Calculations on the gas-phase electron-impact dissociative ionization e + VO(NH2) → V(NH2)⁺ + O + 2e with PBE0-D3(BJ)//ωB97X-D3(BJ) (remark: not checked against measurements) yield a minimum energy thermochemically required for the reaction at 0 K of 12.60 eV. With r2SCAN+rVV10, we obtain for one CO molecule in SiO2 in a low-density amorphous state (most favorable site in one cell, center to nearest glass atom 3.34 Å before insertion, shortest contact after insertion 3.10 Å for C–O, no thermal motion) (remark: the glass is a bond-switching model) a sum of the net Bader charges of the molecule's atoms of 0.00 e, a bond length of the molecule of 1.135 angstrom, a maximum displacement d_max of any glass atom of 0.12 angstrom and a ΔE_strain of the amorphous host of 0.00 eV. Calculations on the reaction HCOOH* → HCO* + OH* on Ir(111) precovered with 11.6 F per nm² (1.03 nm² cell) with optB88-vdW//rev-vdW-DF2 (remark: the same calculation in rev-vdW-DF2 missed its lab check on clean surfaces' barriers; any barrier to entering the layer is left out) yield a transition-state energy relative to the gas-phase reactant of -1.08 eV. With HSE06, we obtain for an interstitial tantalum atom (Ta_i) in zinc-blende GaSb in F-43m, cubic (remark: a lower state may be missing; this method missed its lab check) a most positive stable charge of 2 e and a lowest stable net charge of 0.00 e. With PBEsol, we obtain for C15 Cr2Ta (crystal structure from r2SCAN) an areal ballistic conductance for transport normal to the (001) plane of 0.736 ×10¹⁵ S/m², an areal ballistic conductance for transport normal to the (110) plane of 0.743 ×10¹⁵ S/m² and an areal ballistic conductance for transport normal to the (111) plane of 0.739 ×10¹⁵ S/m². Calculations on the addition reaction MoO2Cl2 + HCHO → Mo(HCOO)(OH)Cl2 in the gas phase with ωB97M-V//ωB97X-D3(BJ) (remark: not checked against measurements) yield an enthalpy of the transition state at 298 K relative to the separated reactants for step 1 of 2 on the triplet pathway of 231.8 kJ/mol. Calculations on the surface reaction SiH2F2(a) → SiHF2(a) + H(a) on the Si termination of hexagonal MoSi2(10-11) with harmonic transition-state theory on RPBE//rev-vdW-DF2 (remark: the saddle is mainly another motion than the bond's breaking) yield a decadic logarithm of the forward rate coefficient in s⁻¹ at 200 °C of 6.9, a decadic logarithm of the forward rate coefficient in s⁻¹ at 300 °C of 7.7, a decadic logarithm of the forward rate coefficient in s⁻¹ at 400 °C of 8.3 and a log10 of the reactive sticking coefficient at 300 °C of -8.3. Calculations on LiNbO3 in R3c (LiNbO3-type structure, in hydrostatic tension) with r2SCAN (remark: not checked against measurements; approximate; only a few wavevectors were tested) yield a critical true stress σ_c (elastic instability occurs first) of 8.78 GPa and a mean engineering linear strain ε_c at which the lattice first becomes unstable of 4.0 %. With r2SCAN+rVV10, we obtain for a short-circuited capacitor of tetragonal P4mm KNbO3(001) with TiC(001) electrodes (17 cation planes thick, ending in KO, rock-salt TiC strained to fit the film, abrupt single-domain model, planes counted from the interface that the polarization points away from) (remark: not checked against measurements; the electrode is strained by up to 8.1%) a local cation–anion polar displacement normal to the interface at cation plane 1 of 0.18 angstrom, a local cation–anion polar displacement normal to the interface at cation plane 2 of 0.06 angstrom, a local cation–anion polar displacement normal to the interface at cation plane 3 of 0.05 angstrom, a local cation–anion polar displacement normal to the interface at cation plane 4 of 0.08 angstrom, a local cation–anion polar displacement normal to the interface at cation plane 5 of 0.04 angstrom and a local cation–anion polar displacement normal to the interface at cation plane 6 of 0.08 angstrom. Calculations on substitutional C at a top-layer Al site of the Al-terminated Al3Ti(110) surface (C moves off-site on relaxation) with BEEF-vdW on rescaled rev-vdW-DF2 geometries (remark: the same calculation in rev-vdW-DF2 missed its lab check on pure metals) yield a substitution energy of C for Al (C referenced to gas-phase CH4 minus 2 H2, Al to solid Al) of 3.09 eV and an energy of the impurity at this site relative to the same kind of site 5.4 Å deep (negative means more stable here) of -0.60 eV. With HSE06, we obtain for CuYP2 in P4/nmm, tetragonal (crystal structure from r2SCAN) an areal ballistic conductance for transport normal to the (001) plane of 0.0770 ×10¹⁵ S/m², an areal ballistic conductance for transport normal to the (100) plane of 0.519 ×10¹⁵ S/m², an areal ballistic conductance for transport normal to the (110) plane of 0.450 ×10¹⁵ S/m², an areal ballistic conductance for transport normal to the (101) plane of 0.486 ×10¹⁵ S/m² and an areal ballistic conductance for transport normal to the (111) plane of 0.434 ×10¹⁵ S/m². Calculations on zinc- and titanium-codoped wurtzite GaN, with 8.33% and 8.33% of cation sites occupied, respectively (zero external stress, random alloy modelled by one Ga40Zn4Ti4N48 SQS) with r2SCAN+rVV10 (remark: this method missed its lab check) yield an in-plane optical dielectric constant (perpendicular to c) of 5.76 and an electronic contribution-only relative permittivity ε_∞,33, 3 ∥ c of 6.08.